Calculations on the Si primary knock-on atom (PKA) in disilicon dinitride oxide (sinoite structure, c < b < a, PKA bonded to 3 N and 1 O, 200-atom cell, 0 K, recoil along [0.4 -1 0.14], 32° from the nearest bond direction, impact parameter 0.5 Å to the Si atom 3.0 Å ahead) with r2SCAN molecular dynamics yield a maximum kinetic energy of any atom other than the PKA at a recoil energy of 42.8 eV of 9.1 eV, a maximum kinetic energy of any atom other than the PKA at a recoil energy of 51.4 eV of 10.3 eV, a maximum kinetic energy of any atom other than the PKA at a recoil energy of 56.3 eV of 10.9 eV and a maximum kinetic energy of any atom other than the PKA at a recoil energy of 61.6 eV of 11.7 eV.

Calculations on a potassium atom occupying a tantalum lattice site in orthorhombic tantalum(V) nitride (Cmcm, No. 63) (8f Wyckoff site, 6 N neighbours, mean distance 2.09 Å) with DD-RSH-CAM (remark: a charge may not be stable) yield a (4+/3+) charge transition level above the VBM of 0.42 eV, a (4+/3+) charge transition level below the CBM of 1.89 eV, a (3+/2+) charge transition level above the VBM of 0.42 eV and a (3+/2+) charge transition level below the CBM of 1.89 eV.

Calculations on one Br atom on free-standing monolayer h-BN with a four-atom hole (one B and its three neighbours) with transition-state theory on rev-vdW-DF2 on r2SCAN+rVV10 geometries (remark: not checked against measurements; bonds of the sheet break open; rough, by a factor of ten or more; no tunnelling) yield a lg(k_cross/s⁻¹) for the barrier through the sheet (from the landing site, 25 °C) of -14.7 and a lg(k_cross/s⁻¹) for the barrier through the sheet (from the landing site, 400 °C) of 0.0.

Calculations on the reaction Si-O + NH3 → Si-NH2 + H-O of one molecule with one Si-O bond in amorphous HfSiO4 network (attack on Si in one SiO4 unit, breaking a representative 1.59 Å bond to the O that bridges 1 Si and 1 Hf at 157°) with rev-vdW-DF2 on r2SCAN+rVV10 geometries (remark: the same calculation in r2SCAN+rVV10 missed its lab check on reaction energies; a learned potential made the glass; other bonds change too; the search is unsure in glasses with a metal; the attacked bond doesn't fully break) yield a reaction energy relative to the gas-phase molecule and the pristine glass (negative = exothermic) of 0.48 eV.

With HSE06-D3(BJ)//r2SCAN+rVV10, we obtain for the etch step (*Ge)(*GeH)2GeH + NH3(g) → (*GeH)2GeH(NH2) + *GeH (NH3 breaking the Ge-Ge back bond) on Ge(110):H (1 H per top Ge) (lateral cell size: 1.36 nm²) (remark: not checked against measurements) an adsorption energy E_ads before reaction (negative = exothermic) of -0.16 eV, a reaction energy ΔE_r (product relative to isolated reactants) of 0.94 eV and a ΔE_r for the best of the sites examined (separated reactants to product) of 0.88 eV.

With ωB97M-V//ωB97X-D3(BJ), we obtain for the gas-phase dissociation RhCp(CO)(NCMe)⁻ (rearranged) → Rh(CO)(NCMe)⁻ (rearranged) + Cp (NCMe: acetonitrile) (remark: not checked against measurements; the ion may have a lower form) a ΔE of dissociation at 0 K of 2.07 eV.

Calculations on the reaction NH* + O* → OH* + N* on Al/Cu-terminated θ-CuAl2(101) with r2SCAN+rVV10//rev-vdW-DF2 (remark: not checked against measurements; the surface itself rearranges) yield a reaction energy for separately adsorbed reactants and products of 0.71 eV.

With HSE06 on r2SCAN geometries, we obtain for an O atom (bonded to 1 In and 2 Ga; 2.76 Å from the defect) at an O vacancy holding two H (charge 0; as two H on metals; the missing O was bonded to 1 In, 1 Ga and 1 Zn; nearest metals Zn at 2.1 Å, Ga at 2.2 Å, In at 2.6 Å, Ga at 2.8 Å and Zn at 3.1 Å) in amorphous In-Ga-Zn-O (In:Ga:Zn = 1:4:1) (remark: such values missed their lab check; a learned potential made the glass) a ¹⁷O quadrupolar coupling constant C_Q of 5.40 MHz.

With HSE06-D3(BJ)//r2SCAN+rVV10, we obtain for the etch step H(g) → H (on the site's neighbour Si), with the surface's Si-Si parted (the first reaction of H• near the Ge-Si back bond of (*Ge)(*Si)(*SiH)GeH) on hydrogen-passivated Si0.5Ge0.5(100)-2×1 surface with a single H bonded to every dimer atom (near the site: one Si that starts bonded to Si at 2.34, Si at 2.36, Si at 2.39 and Ge at 2.40 Å, 1.22 nm² cell) (remark: its k-points omit Γ, so the gap may be too wide; one random arrangement of the alloy) a calculated pre-reaction bandgap of the thin slab with surface states of 2.07 eV, a slab HOMO energy vs. vacuum before the reaction step of -5.26 eV, a lowest unoccupied level of the slab relative to the vacuum level before reaction of -3.19 eV and a calculated energy gap E_g of the thin slab with its surface states after reaction, before product desorption of 1.10 eV.

With binary-encounter-Bethe (BEB) theory on G0W0 levels//ωB97X-D3(BJ), we obtain for gaseous SnH2(NH2) (name: amidodihydridotin) (remark: not checked against measurements) an electron collisional ionisation rate coefficient in a Maxwellian plasma with kT_e = 2 eV of 4.9e-16 m³/s, an electron collisional ionisation rate coefficient in a Maxwellian plasma with kT_e = 3 eV of 3.1e-15 m³/s, an electron collisional ionisation rate coefficient in a Maxwellian plasma with kT_e = 5 eV of 1.6e-14 m³/s and an electron collisional ionisation rate coefficient in a Maxwellian plasma with kT_e = 10 eV of 7e-14 m³/s.

With r2SCAN ΔSCF on r2SCAN+rVV10 geometries, we obtain for a surface N atom (bonded to 2 H and 2 Si; donating 2 H bonds to O; 1.3 Å below the adsorbate-free surface's top heavy atom) beside intact adsorbed AlCl3 on (0001) face of beta-Si3N4 bearing 6.0 OH and 6.0 NH species per square nanometre (adsorbed at an areal density of 0.67/nm²) (remark: its lab check passed, but had no case like this; the surface is metastable, as it has a lower form; a bond of the surface opens) a N 1s binding energy (referenced to the vacuum level of the adsorbate-free surface, calibrated to one measured line) of 405.60 eV, a N 1s core-level shift with respect to the substrate line of 2.78 eV, a N 1s CLS in the initial-state approximation, relative to the substrate peak of 2.10 eV and a final-state contribution to the N 1s core-level shift relative to the substrate peak of 0.68 eV.

With LAK on r2SCAN geometries, we obtain for a Ga atom (bonded to 4 O; 3.62 Å from the defect) at interstitial H (charge -1; as a hydroxyl; nearest metals Ga at 2.3 Å, Ga at 2.8 Å, Ga at 2.8 Å, Ga at 2.8 Å and Ga at 3.2 Å) in non-crystalline In-Ga oxide of metal composition In:Ga = 1:5 (remark: such values missed their lab check; a learned potential made the glass; the structure isn't a minimum in HSE06; metals trap two of the electrons, and in HSE06 such forms are almost never as stable as charge +1; the sign means little, as η is near 1) a ⁷¹Ga NMR quadrupolar coupling parameter C_Q of 26.2 MHz.

With rev-vdW-DF2 on r2SCAN+rVV10 geometries, we obtain for the reaction Si-O + H2S → Si-SH + H-O of one molecule with one Si-O bond in amorphous organosilicate dielectric (SiCOH) containing one -CH3 group per silicon atom (simulated as Si22C22O33H66) (reaction at the bond whose TS lies lowest of those examined) (remark: barely checked against measurements; the glass is a bond-switching model; probably about 0.2 eV too low, to judge by coupled cluster on molecules) a barrier to reaction from the molecule's energetically most favourable state beside the bond of 1.66 eV.

Calculations on the reaction 3 Mo(N(CH3)2)4(g) + SiHCl3(g) → Mo3Si(s) + 12 CH3NCH2(g) + 5 H2(g) + 3 HCl(g) with rev-vdW-DF2 (remark: this method missed its lab check, putting depositions too far uphill) yield an E_elec(products) − E_elec(reactants) of 10.65 eV, a ΔG at 200 °C with each gas at 1 bar of -2.54 eV, a ΔG at 300 °C with each gas at 1 bar of -4.86 eV and a ΔG at 400 °C with each gas at 1 bar of -7.20 eV.

Calculations on vacant N site near the boundary between HfO2 and GaN(0001) (1.5 Å into the GaN from interface 1, the Ga face, (0001), of GaN against HfO2, total charge +2, reaction: H in the N vacancy → the vacancy + H on a nearby anion) with r2SCAN + transition-state theory with a kT/h prefactor (remark: one path at one site in one model; an end point may not be fully relaxed; the reactants have a lower arrangement; not checked against measurements) yield a log10(k_forward [s⁻¹]), ZPE included, at 125 °C of -10.7 and a log10(k_forward [s⁻¹]), ZPE included, at 400 °C of -0.8.

Calculations on the O primary knock-on atom (PKA) in IGZO (layered structure with Ga/Zn ordering, lattice parameters b < a < c, bonded to 2 Ga and 2 Zn, 182-atom cell, 0 K, knock-on direction [-0.03 -1 -0.16], 44° away from the nearest bond direction, path passing 0.7 Å from the Ga atom 3.9 Å ahead, one trajectory after a 17.2 eV recoil) with r2SCAN molecular dynamics (remark: may be off, as a trajectory didn't conserve energy well) yield a recoil atom kinetic energy after 28.67 fs of 3.50 eV, a recoil atom kinetic energy after 43.31 fs of 0.90 eV, a recoil atom kinetic energy after 64.56 fs of 0.53 eV, a recoil atom kinetic energy after 94.89 fs of 0.24 eV, a recoil atom kinetic energy after 138.84 fs of 0.04 eV and a recoil atom kinetic energy after 209.36 fs of 0.30 eV.

Calculations on W(CO)6 adsorbed on bare InP(110) (coverage 0.68 per nm², intact) with r2SCAN+rVV10 (remark: this method missed its lab check) yield an adsorption energy, defined as E(adsorbate/surface) − E(surface) − E(free adsorbate) of -0.66 eV.

Calculations on a C atom (in CH3O3Zn; bonded to 3 H and O) of the adsorbed product of the step O-ZnMe* + O3 → O-Zn(OOOMe)* (earlier: ZnMe2 binds at O-H and loses Me as CH4) on (101)-oriented α-cristobalite SiO2 with a single-silanol surface concentration of 4.9 × 10¹⁴ cm⁻² (adsorbed at an areal density of 0.61/nm²) with r2SCAN ΔSCF on r2SCAN+rVV10 geometries (remark: its lab check passed, but had no case like this; the product may have lower forms) yield a C 1s binding energy (referenced to the vacuum level of the adsorbate-free surface, calibrated to one measured line) of 292.48 eV.

With r2SCAN molecular dynamics, we obtain for the recoil ejection of I from the surface of initially clean Cu(111) with 4.6 I atoms added per nm² (topmost I, bonded to 3 Cu atoms of the slab, initial velocity along the outward normal, 0.66 nm² supercell, T = 0 K) (remark: this method missed its lab check on differences between elements' cohesive energies) a threshold recoil energy E_th of 3.07 eV and a threshold recoil energy / frozen-atom removal energy of 1.08.

With r2SCAN molecular dynamics, we obtain for the recoil ejection of Sb from the surface of pristine (110) facet of GaSb (PKA: outermost Sb with 3 Sb–Ga bonds to the surface, E_PKA = 7.927 eV, direction: outward normal, cell: 1.58 nm², temperature: 0 K, one trajectory) an out-of-plane kinetic energy of the antimony atom at 15.53 fs of 7.23 eV, an out-of-plane kinetic energy of the antimony atom at 32.18 fs of 5.76 eV, an out-of-plane kinetic energy of the antimony atom at 47.83 fs of 4.38 eV, an out-of-plane kinetic energy of the antimony atom at 69.57 fs of 3.07 eV, an out-of-plane kinetic energy of the antimony atom at 95.33 fs of 2.01 eV and an out-of-plane kinetic energy of the antimony atom at 125.38 fs of 1.42 eV.

With optB88-vdW on rev-vdW-DF2 geometries, we obtain for an ordered monolayer of the alcohol C4H10O (R-OH → RO* + H*, R = butyl, H* on a surface anion) on bare w-ZnO(10-10) (4.47 molecules/nm², 3 per cell) (remark: this kind of calculation missed its lab check; such changes were mostly too negative; protons moved, so the layer isn't quite the equation's product) a change in work function after coating, taken as the vacuum-level step with band bending neglected of -1.23 eV.

With r2SCAN molecular dynamics, we obtain for the recoil ejection of AlF from the surface of AlN(0001) with 0.75 ML F (three per four top-layer Al atoms) (outward normal recoil on the AlF moiety as a whole, bridging ligands shared with neighbours included, surface coordination 3 Al-N/1 F-Al, Al 1.81 Å down from the highest atom, 1.00 nm² surface cell, 0 K) (remark: not checked against measurements; it passes close to another atom; the threshold for a recoil of one of its atoms alone could be quite different) a recoil energy threshold for removal of Al as AlF2 of 13.3 eV.

Calculations on a loss peak (mostly the Si-H stretch of SiH bonded to three C) in the infrared difference spectrum (after less before, reacting groups only, field normal to the surface, 20 cm-1 line width) of the step H* + H* → H2(g) (at an atom of a step's edge and the lower terrace's nearest (C-H and Si-H); with very narrow terraces) on (0001)-oriented 4H-SiC with bilayer surface steps and an adlayer of H (slab model with a cell area of 2.6 nm²) with r2SCAN+rVV10 (remark: not checked against measurements; the product may have lower forms) yield a per-cell reduction in infrared intensity I_IR, from peak height as a single-line equivalent of 12 km/mol.

Calculations on interstitial vanadium diffusion in tetragonal Ta4N5 (I4/m, No. 87) with PBEsol on r2SCAN geometries (remark: not checked against measurements) yield an E_m along [001] of 5.18 eV, an upper limit on the migration energy for diffusion in all three dimensions of 5.63 eV and a solution energy at the highest saddle point, relative to bulk V of 5.21 eV.

With RPBE on r2SCAN geometries, we obtain for magnesium diffusion via vacancies in orthorhombic titanium disilicide (Cmcm, No. 63) (substituting for Si, with an Si vacancy partner, cell setting a < c < b) (remark: the same calculation in r2SCAN missed its lab check) an activation energy of diffusion at a fixed vacancy concentration of 0.65 eV.

With ωB97M-V/C-PCM//B3LYP-D4, we obtain for H2O2/F⁻ oxidation of the Si-Si bond in the silicon cluster model SiH(SiH3)F-SiH3, in water (multi-step oxidation pathway, 3 extra explicit waters, 1 mol L⁻¹ pre-associated etchant) (remark: this method missed its lab check; the change with temperature is unreliable) a common logarithm of the transition-state theory (TST) rate per bond per second with 1 molar pre-associated etchant at 80 °C of 5.0.

With DFT (LDA), we obtain for an NbOI2-type monolayer of NbOClI (Cl above, I below) (optimized from a polar starting geometry) (remark: not checked against measurements; it has no polar well) a periodicity along the metal-oxygen chain axis of 3.822 angstrom, a lattice vector length along the halogen-bridged axis of 7.053 angstrom, a thickness t between the top and bottom planes of atoms of 4.18 angstrom, a dimerization, long minus short halogen-bridged metal–metal distance of 1.042 angstrom and a V(top vacuum) − V(bottom vacuum) of -0.999 V.

Calculations on a Ge dangling bond backed by two Si and one Ge near the interface of SiO2 on relaxed Si0.5Ge0.5(001) (0.5 Å into the Si0.5Ge0.5 from interface 2, total charge 0, reaction: Ge• + H2O → Ge-OH + H) with HISS (remark: one path at one site in one model; the released atom ends up bonded, not free; not checked against measurements) yield an E_IS relative to neutral DB + H2O(g) of -0.03 eV, an apparent activation energy relative to the separated neutral dangling bond and gas-phase H2O of 1.39 eV and a final-state energy relative to the isolated neutral dangling bond and gas-phase H2O of 0.30 eV.

Calculations on interstitial N in a stack of monoclinic HfO2(010) between Mo(110) electrodes with 5.6 more O per nm² (10.3 Å from the electrode's outer plane at interface 2, in the monoclinic HfO2, 9.4×10¹³ per cm²) with hybrid DFT (HSE06) (remark: one site in one model) yield a charge state q(E_F = E_F,electrode) of -1 e, a change in the electrode's Bader electron count caused by the defect of -0.39, a closest-neighbor bond length of the N atom, to O of 1.490 angstrom and a net atomic charge of N from Bader analysis of -0.95 e.

Calculations on a niobium atom occupying a hafnium lattice site complexed with a lanthanum atom occupying a hafnium lattice site in monoclinic hafnium dioxide (charge -1, spin 1/2, about C1 symmetry, nucleus: O with 1 Nb at 2.04 Å and 2 Hf at 2.07 to 2.12 Å, 2.04 Å from the atom with the most spin) with r2SCAN on HSE06 geometries yield a ∫(ρ↑ − ρ↓) dV over the atom's Voronoi cell of 0.033 electrons.

With DD-PBE0 on HSE06 geometries, we obtain for a scandium atom occupying a zirconium lattice site complexed with a scandium atom occupying a zirconium lattice site in monoclinic zirconium oxide (P2_1/c, No. 14) (charge -1, spin 1/2, about C1 symmetry, nucleus: Sc with 7 O at 2.06 to 2.35 Å, part of the defect, 2.19 Å from the atom with the most spin) (remark: this charge is never the stable one) a ∫(ρ↑ − ρ↓) dV over the atom's Voronoi cell of -0.009 electrons.

Calculations on a parallel CdCl2-on-ZrSe2 heterobilayer sliding from the AbC AbC to the AbC BcA configuration (bottom-up stacking notation, uppercase anions, strained into a commensurate 1×1 cell) with DFT (LDA) (remark: not checked against measurements) yield a cell parameter a of 3.722 angstrom, a change in the electrostatic potential discontinuity, top-side minus bottom-side vacuum of -65.6 mV, a switchable 2D polarization (half the absolute change in out-of-plane dipole moment per unit area) of 0.291 pC/m, a sliding barrier starting from the AbC AbC stacking configuration of 20.33 meV per unit cell, a sliding barrier per area out of AbC AbC stacking of 1.694 meV Å⁻² and a sliding barrier out of AbC BcA stacking of 5.81 meV per unit cell.